rev-vdW-DF2 with HSE06 band edges run on orthorhombic hafnium zirconate in Cmmm, magnesium dopant on a hafnium site, atoms exchanged with reservoirs of the pure elements (remark: not checked against measurements) finished: defect formation energy at mid-gap = 3.65 eV, lowest-formation-energy charge state at midgap = -2 e
binary-encounter-Bethe (BEB) theory on Hartree-Fock orbitals with an ωB97M-V threshold run on gaseous SnI4, name: tin tetraiodide (remark: not checked against measurements) finished: ⟨σ_ion v⟩ for Maxwellian electrons at kT_e = 2 eV = 1.2e-15 m³/s, ⟨σ_ion v⟩ for Maxwellian electrons at kT_e = 3 eV = 8.9e-15 m³/s, ⟨σ_ion v⟩ for Maxwellian electrons at kT_e = 5 eV = 5e-14 m³/s, ⟨σ_ion v⟩ for Maxwellian electrons at kT_e = 10 eV = 2.2e-13 m³/s
RPBE on r2SCAN geometries run on excess Nb atom in non-crystalline Ru50Ta50, largest-void insertion with ionic relaxation, mean of the per-site values (remark: the same calculation in r2SCAN missed its lab check; a learned potential made the glass; other atoms move most in some hops; single hops understate the barrier to diffusion) finished: activation energy of the lowest-barrier elementary jump = 1.34 eV
optB86b-vdW run on 6-layer WSe2 with AbA BcB CaC AbA BcB CaC stacking, stacking listed bottom to top, anions in uppercase (remark: not checked against measurements) finished: energy of the valence band top measured from the vacuum level above = -5.129 eV, CB edge position vs. top vacuum level = -4.132 eV
DD-r2SCAN run on monoclinic HfO2 in P21/c, interstitial Ir, net spin 1 μB at charge +2 and 0 μB at charge +1 (remark: such values missed their lab check) finished: E_em^vert (e⁻ capture, initial q = +2) = 2.72 eV, E_abs for electron photoemission to the conduction band from q = +1 (vertical) = 4.68 eV
r²SCAN run on a-In-Zn-O (In:Zn = 5:1) containing an H_i defect, +1 charge, hydroxyl H on an O linked to In at 2.18, 2.19, 2.32 Å, next O at 1.77 Å from H (remark: a learned potential made the glass; this method's wavenumbers just missed their lab check) finished: harmonic O–H stretch wavenumber = 3387 cm⁻¹, O-H bond length = 0.983 Å, Bader charge of H = 0.59 e
r2SCAN+rVV10 run on wurtzite cadmium(II) sulfide in P63mc, phosphorus dopant on a sulfur site finished: nearest-neighbour P–S distance, charge state +3 = 2.17 Å, distance of the P atom from the lattice site, charge +3 = 2.22 Å, nearest-neighbour P–Cd distance, charge state 0 = 2.49 Å, distance of the P atom from the lattice site, charge 0 = 0.07 Å
r2SCAN molecular dynamics run on trisilicon tetranitride, N PKA, one simulation in a 182-atom β-Si3N4 cell at 0 K, 20.6 eV transferred to an atom outside the threefold axes with 3 bonds to Si, momentum directed along [0.1 -0.05 -0.05 1], 38° from the direction of a bonded neighbour, Si atom at forward distance 1.4 Å and lateral offset 1.1 Å finished: displacement of the primary knock-on atom from its lattice site at 27.45 fs = 2.26 Å, displacement of the primary knock-on atom from its lattice site at 40.28 fs = 2.44 Å, displacement of the primary knock-on atom from its lattice site at 57.82 fs = 2.61 Å, displacement of the primary knock-on atom from its lattice site at 89.27 fs = 2.97 Å, displacement of the primary knock-on atom from its lattice site at 131.37 fs = 3.46 Å, displacement of the primary knock-on atom from its lattice site at 194.53 fs = 3.90 Å